| formula | symmetry | theory | result |
|---|---|---|---|
| Mn₄SiB | P3m1, No. 156 | r2SCAN | atomic volume 11.6 Å³ per atom |
| sodium cobalt aluminum oxide (Na₂CoAlO₄) | P2/m, No. 10 | r2SCAN | bulk elastic modulus 154 GPa |
| GaHfN | Cmcm | r2SCAN | atomic volume 16.0 Å³ per atom |
| vanadium manganese carbide (V₄Mn₂C₅) | C2/m, No. 12 | r2SCAN | bulk elastic modulus 219 GPa |